Task: estimate the hybrid DFT (HSE06) result for HfMo3Cl10 [C2/m, No. 12].
Answer: calculated electronic band gap 3.90 eV

Task: estimate the DFT (r2SCAN) result for Cs3Y2I9 [R-3c, No. 167].
Answer: calculated electronic band gap 3.34 eV